Crystal, Space group, Method, Remark, "Energy of mixing ΔE_mix (reference states: CsRhSe2 and CsRhS2, both in space group R-3m) [meV per atom]"
CsRhSeS, R3m, DFT-LDA, doubtful: it includes the strain energy of another functional's geometry, 5.297